{"compound": "UCl₃·6H₂O", "space_group": "P2/c", "method": "r2SCAN+rVV10", "nearest neighbours (O–H) [Å]": 0.97, "nearest neighbours (H–Cl) [Å]": 2.11, "nearest neighbours (U–O) [Å]": 2.46}
{"compound": "PuHCl2", "space_group": "R3m", "method": "r2SCAN+rVV10", "nearest neighbours (Pu–H) [Å]": 2.23, "nearest neighbours (H–Cl) [Å]": 2.84, "nearest neighbours (Pu–Cl) [Å]": 2.85}
{"compound": "Ag₂SrSi₂", "space_group": "I4/mmm", "method": "r2SCAN", "nearest neighbours (Si–Si) [Å]": 2.33, "nearest neighbours (Ag–Si) [Å]": 2.64, "nearest neighbours (Sr–Si) [Å]": 3.31}
{"compound": "SnPt₂BaSb", "space_group": "P2₁/m", "method": "r2SCAN", "nearest neighbours (Pt–Sb) [Å]": 2.71, "nearest neighbours (Pt–Sn) [Å]": 2.72, "nearest neighbours (Ba–Pt) [Å]": 3.21}
{"compound": "Sr2CrHfO6", "space_group": "I4/m", "method": "r2SCAN+U", "nearest neighbours (Cr–O) [Å]": 1.89, "nearest neighbours (Hf–O) [Å]": 2.06, "nearest neighbours (Sr–O) [Å]": 2.63}
{"compound": "NiNbS₂", "space_group": "P2₁/c", "method": "r2SCAN+rVV10", "nearest neighbours (Ni–S) [Å]": 2.26, "nearest neighbours (Nb–S) [Å]": 2.42}
{"compound": "PdSn", "space_group": "P63/mmc", "method": "r2SCAN", "nearest neighbours (Pd–Sn) [Å]": 2.74}
{"compound": "Ir2Cu3", "space_group": "R-3m", "method": "r2SCAN", "nearest neighbours (Cu–Cu) [Å]": 2.50, "nearest neighbours (Ir–Cu) [Å]": 2.63}
{"compound": "La6ScMg5", "space_group": "Cmmm", "method": "r2SCAN", "nearest neighbours (La–Mg) [Å]": 3.41, "nearest neighbours (La–Sc) [Å]": 3.44}
{"compound": "RuNi₂La₄", "space_group": "I4̄2d", "method": "r2SCAN", "nearest neighbours (La–Ru) [Å]": 2.76, "nearest neighbours (La–Ni) [Å]": 2.80}
{"compound": "C34H22S4", "space_group": "C2/m", "method": "r2SCAN+rVV10", "nearest neighbours (C–H) [Å]": 1.08, "nearest neighbours (C–C) [Å]": 1.37, "nearest neighbours (C–S) [Å]": 1.74}
{"compound": "NaBa3Gd3Si6O20", "space_group": "Ama2", "method": "r2SCAN", "nearest neighbours (Si–O) [Å]": 1.58, "nearest neighbours (Gd–O) [Å]": 2.27, "nearest neighbours (Na–O) [Å]": 2.37, "nearest neighbours (Ba–O) [Å]": 2.62}
{"compound": "PtSeCl", "space_group": "P42/mmc", "method": "r2SCAN", "nearest neighbours (Pt–Cl) [Å]": 2.43, "nearest neighbours (Pt–Se) [Å]": 2.43}
{"compound": "AgSr₂Si", "space_group": "R3m", "method": "r2SCAN+rVV10", "nearest neighbours (Ag–Si) [Å]": 2.58, "nearest neighbours (Sr–Si) [Å]": 3.26, "nearest neighbours (Sr–Ag) [Å]": 3.27}
{"compound": "Zr2RuAu", "space_group": "P4/mmm", "method": "r2SCAN", "nearest neighbours (Zr–Ru) [Å]": 2.82, "nearest neighbours (Zr–Au) [Å]": 2.99}
{"compound": "In₄YCa", "space_group": "Pmmm", "method": "r2SCAN", "nearest neighbours (In–In) [Å]": 2.84, "nearest neighbours (Y–In) [Å]": 3.38, "nearest neighbours (Ca–In) [Å]": 3.39}
{"compound": "PtZnSb", "space_group": "F-43m", "method": "r2SCAN", "nearest neighbours (Pt–Sb) [Å]": 2.68, "nearest neighbours (Pt–Zn) [Å]": 2.68}
{"compound": "C₅H₅O₄Cl", "space_group": "P1̄", "method": "r2SCAN+rVV10", "nearest neighbours (H–O) [Å]": 1.01, "nearest neighbours (C–H) [Å]": 1.08, "nearest neighbours (C–O) [Å]": 1.23, "nearest neighbours (C–C) [Å]": 1.34, "nearest neighbours (C–Cl) [Å]": 1.73}
{"compound": "GdNi2O4", "space_group": "Fd-3m", "method": "r2SCAN+U", "nearest neighbours (Ni–O) [Å]": 2.04, "nearest neighbours (Gd–O) [Å]": 2.15}
{"compound": "Ni₂Fe", "space_group": "Immm", "method": "r2SCAN", "nearest neighbours (Ni–Ni) [Å]": 2.47, "nearest neighbours (Fe–Ni) [Å]": 2.48}
{"compound": "YLiFr₂I₆", "space_group": "Fm3̄m", "method": "r2SCAN+rVV10", "nearest neighbours (Li–I) [Å]": 2.95, "nearest neighbours (Y–I) [Å]": 3.00, "nearest neighbours (Fr–I) [Å]": 4.21}
{"compound": "Au₂Mg₈Ge", "space_group": "Immm", "method": "r2SCAN", "nearest neighbours (Mg–Au) [Å]": 2.80, "nearest neighbours (Mg–Ge) [Å]": 2.81, "nearest neighbours (Mg–Mg) [Å]": 2.87}
{"compound": "NpBPO", "space_group": "Pmc2₁", "method": "r2SCAN", "nearest neighbours (B–O) [Å]": 1.37, "nearest neighbours (B–P) [Å]": 1.96, "nearest neighbours (Np–O) [Å]": 2.35}
{"compound": "Al₆GaZn₅", "space_group": "P2/m", "method": "r2SCAN", "nearest neighbours (Zn–Zn) [Å]": 2.75, "nearest neighbours (Al–Al) [Å]": 2.77, "nearest neighbours (Zn–Al) [Å]": 2.77, "nearest neighbours (Ga–Al) [Å]": 2.80}
{"compound": "Au₂Cu₅Pt", "space_group": "I4/mmm", "method": "r2SCAN", "nearest neighbours (Cu–Cu) [Å]": 2.58, "nearest neighbours (Pt–Cu) [Å]": 2.58, "nearest neighbours (Cu–Au) [Å]": 2.71}
{"compound": "Al₂Ag₄MgLa", "space_group": "R3̄m", "method": "r2SCAN", "nearest neighbours (Mg–Ag) [Å]": 2.65, "nearest neighbours (Ag–Al) [Å]": 2.68, "nearest neighbours (La–Ag) [Å]": 3.21}
{"compound": "HfNa₂KF₈", "space_group": "P2/m", "method": "r2SCAN", "nearest neighbours (F–F) [Å]": 2.00, "nearest neighbours (Hf–F) [Å]": 2.00, "nearest neighbours (Na–F) [Å]": 2.23, "nearest neighbours (K–F) [Å]": 2.64}
{"compound": "LaBi2Cu2O4Te2", "space_group": "I4/mmm", "method": "r2SCAN+rVV10", "nearest neighbours (Bi–O) [Å]": 2.25, "nearest neighbours (La–O) [Å]": 2.50, "nearest neighbours (Cu–Te) [Å]": 2.60}
{"compound": "MnZn₂Se₃", "space_group": "Cc", "method": "r2SCAN", "nearest neighbours (Zn–Se) [Å]": 2.45, "nearest neighbours (Mn–Se) [Å]": 2.52}
{"compound": "AlNi₂YSr₂O₇", "space_group": "Ima2", "method": "r2SCAN+U", "nearest neighbours (Al–O) [Å]": 1.75, "nearest neighbours (Ni–O) [Å]": 1.99, "nearest neighbours (Y–O) [Å]": 2.31, "nearest neighbours (Sr–O) [Å]": 2.47}
{"compound": "FeK₂TeO₆", "space_group": "R3̄m", "method": "r2SCAN+U", "nearest neighbours (Fe–O) [Å]": 1.91, "nearest neighbours (Te–O) [Å]": 1.91, "nearest neighbours (K–O) [Å]": 2.71}
{"compound": "PrMgGa", "space_group": "P-62m", "method": "r2SCAN", "nearest neighbours (Mg–Ga) [Å]": 2.91, "nearest neighbours (Pr–Ga) [Å]": 3.17}